1. InGaZnO4 (amorphous), 24 Zn atoms, pristine, quenched model 7: LAK on r2SCAN geometries (remark: such values missed their lab check; a learned potential made the glass) mean size of the quadrupole coupling C_Q of ⁶⁷Zn (over all) 21.5 MHz, mean size of the quadrupole coupling C_Q of ⁶⁷Zn (over the 17 bonded to 4 O) 22.0 MHz, mean size of the quadrupole coupling C_Q of ⁶⁷Zn (over the 5 bonded to 5 O) 20.2 MHz
2. In-Ga-Zn oxide (amorphous, 1:2:1 metal atomic ratio), without defects: r2SCAN with semicore states (remark: such values missed their lab check; a learned potential made the glass) mean size of the quadrupole coupling C_Q of ⁶⁷Zn (highest of 4 quenched samples) 25.8 MHz, scatter (1σ) of the mean size of the quadrupole coupling C_Q of ⁶⁷Zn (over 4 quenched samples) 1.6 MHz, mean size of the quadrupole coupling C_Q of ⁷¹Ga (mean over 4 quenched samples) 17.9 MHz, mean size of the quadrupole coupling C_Q of ⁷¹Ga (lowest of 4 quenched samples) 16.8 MHz, mean size of the quadrupole coupling C_Q of ⁷¹Ga (highest of 4 quenched samples) 18.8 MHz, scatter (1σ) of the mean size of the quadrupole coupling C_Q of ⁷¹Ga (over 4 quenched samples) 0.9 MHz
3. In-Ga-Zn oxide (amorphous, 1:1:2 metal atomic ratio), 36 Zn atoms, pristine, quenched model 2: r2SCAN meta-GGA (remark: such values missed their lab check; a learned potential made the glass) mean size of the quadrupole coupling C_Q of ⁶⁷Zn (over all) 23.6 MHz, mean size of the quadrupole coupling C_Q of ⁶⁷Zn (over the 29 bonded to 4 O) 23.5 MHz, mean size of the quadrupole coupling C_Q of ⁶⁷Zn (over the 5 bonded to 5 O) 17.1 MHz